Pd7Se2 (P21/c), (10-1) face by r2SCAN+rVV10 (remark: perhaps lowered by a distortion) -> E_surf 1.20 J m⁻²
Al3GaW3Ge2 (C2), (20-1) face by r²SCAN -> E_surf 1.93 J m⁻²
Th3Si2S (Immm), (103) face by r²SCAN -> E_surf 0.94 J m⁻²
Ga5Rh2 (C2/c), (20-1) face by r²SCAN -> E_surf 1.00 J m⁻²
Zn5O10As2 (P-1), (110) face by r2SCAN+U -> E_surf 0.62 J m⁻²
FeZnSi2O6 (C2/c), (010) face by r2SCAN+U+rVV10 -> E_surf 0.99 J m⁻²
ZnKSb (P63/mmc), (0001) face by r²SCAN -> E_surf 0.40 J m⁻²
BeZrB (P-6m2), (0001) face by r²SCAN -> E_surf 2.85 J m⁻²
Ti2N (Cmcm), (001) face, another cut by r²SCAN -> E_surf 2.05 J m⁻²
Ga7AlNb8O32 (Cm), (101) surface by r²SCAN -> E_surf 0.97 J m⁻²
Hf3Sr2S8 (C2/m), (100) face by r²SCAN -> E_surf 0.34 J m⁻²
InSc2Te (P63/mmc), (20-21) face by r2SCAN+rVV10 (remark: perhaps lowered by a distortion) -> E_surf 0.81 J m⁻²